| compound | space group | case | method | remark | result |
|---|---|---|---|---|---|
| monoclinic HfO2 | P21/c | Lu on Hf's site next to interstitial Cu, in its lowest form at each charge | r2SCAN | not checked against measurements | charge-state +1 relaxation volume, Fermi level pinned to the valence band edge 11.6 Å3; trace of the relaxation volume tensor for q = +1, EF at the CBM 12.4 Å3 |
| Os | P63/mmc | Os vacancy at the I2 stacking fault on (0001) | r2SCAN | - | relaxation volume Ω_rel in the bulk-like region distant from the fault -4.0 Å3 |
| pentatitanium trisilicide | P6_3/mcm, no. 193 | interstitial argon, Ar at its preferred site, with 6 Ti in its coordination shell | r2SCAN | rough, from a coarse k-mesh | defect relaxation volume 13.3 Å3 |
| β-carborundum | - | oxygen–vacancy complex (O_{C}–Va_{Si}), ground-state structure at each charge state q | DD-r²SCAN | not checked against measurements | charge-state +1 relaxation volume, Fermi level pinned to the valence band edge 0.2 Å3; trace of the relaxation volume tensor for q = +1, EF at the CBM -0.1 Å3; (dE_f/dε_∥)_min over orientations, (001) biaxial strain, tension positive, q = +1, EF = E_VBM -18 meV/%; largest (most positive) strain derivative of the formation energy among defect orientations, (001) biaxial tension, charge state +1, Fermi level at the valence band maximum 3 meV/%; strain sensitivity of the defect formation energy under [110] uniaxial tensile stress, signed minimum over orientations (q = +1, Fermi level at VBM) -35 meV/%; formation energy change per unit tensile strain under [110] uniaxial stress, highest value over orientations, q = +1, EF at the valence band maximum 39 meV/% |